DFT results

Compound, Case, Theory, Remark, Result
"CoSi2(111) without adsorbates, its outer trilayer consisting of one Co plane between two Si planes", "surface Si atom (bonded to 3 Co and 2 Si, and to O of the adsorbate; 0.1 Å above the adsorbate-free surface's top heavy atom) beside intact adsorbed hexafluoroacetylacetone (enol), adsorbed at an areal density of 0.91/nm²", r2SCAN ΔSCF on r2SCAN+rVV10 geometries, "its lab check passed, but had no case like this", "core-level Si 2p3/2 binding energy (from the Fermi level, calibrated to one measured line) 99.80 eV; core-level Si 2p3/2 binding-energy shift (relative to the substrate's own line) 0.41 eV; initial-state part of the Si 2p3/2 shift (relative to the substrate's own line) 0.31 eV; final-state (screening) part of the Si 2p3/2 shift (relative to the substrate's own line) 0.10 eV"
"clean NiSi(010) (Pnma setting, b the shortest axis)", "surface Si atom (bonded to 4 Ni and Si, and to Ru of the adsorbate; 0.1 Å above the adsorbate-free surface's top heavy atom) beside reacted RuCp2 (rearranged), adsorbed at an areal density of 0.89/nm²", RPBE ΔSCF on r2SCAN+rVV10 geometries, "its lab check passed, but had no case like this; the thin slab distorts; the surface is metastable, as it has a lower form; other products may be lower", "core-level Si 2p3/2 binding energy (from the Fermi level, calibrated to one measured line) 99.59 eV; core-level Si 2p3/2 binding-energy shift (relative to the substrate's own line) -0.09 eV"
α-cristobalite SiO2(101) with 4.9 single silanols per nm², "Si atom (in C4H11NSi; bonded to N and 2 C, and to O of the surface) of the adsorbed product of the step O-SiMe2(NMe2)* + H → O-SiMe(NMe2)(CH2)* + H2 (earlier: SiMe2(NMe2)2 binds at O-H and loses NMe2 as HNMe2), coverage 0.61 per nm²", r2SCAN ΔSCF on r2SCAN+rVV10 geometries, "its lab check passed, but had no case like this; the product may have lower forms", "core-level Si 2p3/2 binding energy (from the vacuum level of the adsorbate-free surface, calibrated to one measured line) 107.12 eV; core-level Si 2p3/2 binding-energy shift (relative to the substrate's own line) -1.52 eV; initial-state part of the Si 2p3/2 shift (relative to the substrate's own line) -1.25 eV; final-state (screening) part of the Si 2p3/2 shift (relative to the substrate's own line) -0.27 eV"
β-Si3N4 (0001) facet functionalized with NH2 at 6.0/nm² and NH at 6.0/nm², "surface Si atom (bonded to 3 N, and to F of the adsorbate; 1.5 Å below the adsorbate-free surface's top heavy atom) beside reacted F2 (split into FH2N (with NH2 from the slab, with no bond to the surface) and F (on Si)), adsorbed at an areal density of 0.67/nm²", r2SCAN ΔSCF on r2SCAN+rVV10 geometries, "its lab check passed, but had no case like this; other products may be lower", "core-level Si 2p3/2 binding energy (from the vacuum level of the adsorbate-free surface, calibrated to one measured line) 105.41 eV; core-level Si 2p3/2 binding-energy shift (relative to the substrate's own line) 0.74 eV; initial-state part of the Si 2p3/2 shift (relative to the substrate's own line) 0.36 eV; final-state (screening) part of the Si 2p3/2 shift (relative to the substrate's own line) 0.38 eV"
clean (110)-oriented RuAl surface, "Si atom (bonded to 2 F, and to 2 Ru of the surface) of intact adsorbed SiF2, adsorbed at an areal density of 1.00/nm²", PBEsol ΔSCF on r2SCAN+rVV10 geometries, "its lab check passed, but had no case like this", "core-level Si 2p3/2 binding energy (from the Fermi level, calibrated to one measured line) 100.34 eV"
"Si(100)(2×1) with 0.5 ML NH2 and 0.5 ML H paired on each dimer, with NH2 confined to one side of the row", "surface Si atom (bonded to H and 2 Si, and to F of the adsorbate; 1.6 Å below the adsorbate-free surface's top heavy atom) beside reacted F2 (split into 2 × F (on Si)), adsorbed at an areal density of 0.85/nm²", PBEsol ΔSCF on r2SCAN+rVV10 geometries, other products may be lower, "core-level Si 2p3/2 binding energy (from the vacuum level of the adsorbate-free surface, calibrated to one measured line) 104.66 eV; core-level Si 2p3/2 binding-energy shift (relative to the substrate's own line) 1.27 eV"
"hydroxylated monoclinic HfO2(-111) surface (2.3 terminal OH/nm², 2.3 bridging OH/nm²)", "Si atom (bonded to 2 H and Si, and to O of the surface) of intact adsorbed Si2H6, adsorbed at an areal density of 0.76/nm²", PBEsol ΔSCF on r2SCAN+rVV10 geometries, "its lab check passed, but had no case like this", "core-level Si 2p3/2 binding energy (from the vacuum level of the adsorbate-free surface, calibrated to one measured line) 105.67 eV"
hydroxylated bixbyite In2O3(111) surface with 3.4 bridging OH groups per nm², "Si atom (in C3H9Si; bonded to 3 C, and to O of the surface) of the adsorbed product of the step O-H* + SiMe3(NMe2) → O-SiMe3* + HNMe2, adsorbed at an areal density of 0.56/nm²", r2SCAN ΔSCF on r2SCAN+rVV10 geometries, "its lab check passed, but had no case like this; the product may have lower forms", "core-level Si 2p3/2 binding energy (from the vacuum level of the adsorbate-free surface, calibrated to one measured line) 104.87 eV"
adsorbate-free W (110) facet, "Si atom (in C3H9Si; bonded to 3 C, and to 3 W of the surface) of reacted SiHMe3 (split into C3H9Si (on W) and H (on W)), adsorbed at an areal density of 0.88/nm²", RPBE ΔSCF on r2SCAN+rVV10 geometries, "its lab check passed, but had no case like this; other products may be lower", "core-level Si 2p3/2 binding energy (from the Fermi level, calibrated to one measured line) 99.90 eV"
adsorbate-free Ru (0001) facet, "Si atom (bonded to 4 O) of intact adsorbed Si(OEt)4, adsorbed at an areal density of 0.99/nm²", RPBE ΔSCF on r2SCAN+rVV10 geometries, "its lab check passed, but had no case like this; the hole is probably overscreened in this small cell", "core-level Si 2p3/2 binding energy (from the Fermi level, calibrated to one measured line) 103.32 eV"
bare a-InGaZnO4 surface, "Si atom (bonded to 3 Cl and Si) of intact adsorbed Si2Cl6, adsorbed at an areal density of 0.86/nm²", HSE06 ΔSCF on r2SCAN+rVV10 geometries, "its lab check passed, but had no case like this; one small patch, and a learned potential made the glass; at best metastable, as a reacted form is lower", "core-level Si 2p3/2 binding energy (from the vacuum level of the adsorbate-free surface, calibrated to one measured line) 108.47 eV"
"Si0.5Ge0.5(100)-p(2×2) (clean, asymmetric-dimer model)", "surface Si atom (bonded to 3 Si and Ge, and to Al of the adsorbate; 1.8 Å below the adsorbate-free surface's top heavy atom) beside reacted AlMe3 (split into C2H6Al (on Ge and Si) and CH3 (on Si)), adsorbed at an areal density of 0.82/nm²", PBEsol ΔSCF on r2SCAN+rVV10 geometries, "its lab check passed, but had no case like this; one random arrangement of the alloy; other products may be lower", "core-level Si 2p3/2 binding energy (from the vacuum level of the adsorbate-free surface, calibrated to one measured line) 104.41 eV; core-level Si 2p3/2 binding-energy shift (relative to the substrate's own line) 0.12 eV"
bare α-Al2O3(0001), "Si atom (bonded to 4 F, and to O of the surface) of intact adsorbed SiF4, coverage 0.73 per nm²", r2SCAN ΔSCF on r2SCAN+rVV10 geometries, "its lab check passed, but had no case like this; partly dissociated, with a bond stretched by over 18%; a bond of the surface opens", "core-level Si 2p3/2 binding energy (from the vacuum level of the adsorbate-free surface, calibrated to one measured line) 109.96 eV"
gaseous hydroxytrimethylsilane (SiMe3(OH)), "Si atom (bonded to O and 3 C), in the isolated-molecule limit", HSE06 ΔSCF on r2SCAN+rVV10 geometries, -, "core-level Si 2p3/2 binding energy (from the vacuum level, calibrated to one measured line) 106.50 eV; core-level Si 2p3/2 binding-energy shift (relative to Si bonded to 4 H in gaseous SiH4) -0.60 eV"
"Ir(111), with a quarter layer of O in fcc hollows (2×2)", "Si atom (bonded to 2 H and 2 Cl) of intact adsorbed SiH2Cl2, coverage 0.98 per nm²", PBEsol ΔSCF on r2SCAN+rVV10 geometries, "its lab check passed, but had no case like this; at best metastable, as a reacted form is lower", "core-level Si 2p3/2 binding energy (from the Fermi level, calibrated to one measured line) 101.49 eV"
bare Mo(110), "Si atom (bonded to 2 N and 2 C) of intact adsorbed SiMe2(NMe2)2, coverage 0.89 per nm²", PBEsol ΔSCF on r2SCAN+rVV10 geometries, "its lab check passed, but had no case like this; at best metastable, as a reacted form is lower; the hole is probably overscreened in this small cell", "core-level Si 2p3/2 binding energy (from the Fermi level, calibrated to one measured line) 101.98 eV"
bare GaAs(110), "Si atom (in C3H9Si; bonded to 3 C, and to As of the surface) of the adsorbed product of the step SiMe3(NMe2) → SiMe3* + NMe2*, coverage 0.74 per nm²", PBEsol ΔSCF on r2SCAN+rVV10 geometries, "its lab check passed, but had no case like this; the product may have lower forms", "core-level Si 2p3/2 binding energy (from the vacuum level of the adsorbate-free surface, calibrated to one measured line) 105.14 eV"
gaseous (diethylamino)silane (SiH3(NEt2)), "Si atom (bonded to 3 H and N), in the isolated-molecule limit", r2SCAN ΔSCF on r2SCAN+rVV10 geometries, -, "core-level Si 2p3/2 binding energy (from the vacuum level, calibrated to one measured line) 106.55 eV; core-level Si 2p3/2 binding-energy shift (relative to Si bonded to 4 H in gaseous SiH4) -0.55 eV; initial-state part of the Si 2p3/2 shift (relative to Si bonded to 4 H in gaseous SiH4) -0.17 eV; final-state (screening) part of the Si 2p3/2 shift (relative to Si bonded to 4 H in gaseous SiH4) -0.38 eV"
bare AlN(10-10), "Si atom (in ClH2Si; bonded to 2 H and Cl, and to N of the surface) of reacted SiH2Cl2 (split into ClH2Si (on Al and N) and Cl (on Al)), coverage 1.08 per nm²", PBEsol ΔSCF on r2SCAN+rVV10 geometries, "its lab check passed, but had no case like this; other products may be lower", "core-level Si 2p3/2 binding energy (from the vacuum level of the adsorbate-free surface, calibrated to one measured line) 106.70 eV"
"4H-SiC(0001), with one H on each top Si atom", "surface Si atom (bonded to 3 C, and to O of the adsorbate; level with the adsorbate-free surface's top heavy atom; one of 2 alike) beside reacted O3 (split into OH (with H from the slab, on Si) and HO2 (with H from the slab, on Si)), coverage 1.02 per nm²", r2SCAN ΔSCF on r2SCAN+rVV10 geometries, other products may be lower, "core-level Si 2p3/2 binding energy (from the vacuum level of the adsorbate-free surface, calibrated to one measured line) 105.92 eV; core-level Si 2p3/2 binding-energy shift (relative to the substrate's own line) 0.29 eV; initial-state part of the Si 2p3/2 shift (relative to the substrate's own line) -0.09 eV; final-state (screening) part of the Si 2p3/2 shift (relative to the substrate's own line) 0.38 eV"
"bare, unpassivated (001) surface of the C54 polymorph of TiSi2", "surface Si atom (bonded to 2 Si and 3 Ti, and to O of the adsorbate; 0.2 Å below the adsorbate-free surface's top heavy atom) beside reacted O3 (split into 3 × O (on Si and Ti)), adsorbed at an areal density of 0.64/nm²", RPBE ΔSCF on r2SCAN+rVV10 geometries, "its lab check passed, but had no case like this; the thin slab distorts; the surface is metastable, as it has a lower form; other products may be lower", "core-level Si 2p3/2 binding energy (from the Fermi level, calibrated to one measured line) 99.88 eV; core-level Si 2p3/2 binding-energy shift (relative to the substrate's own line) 0.80 eV"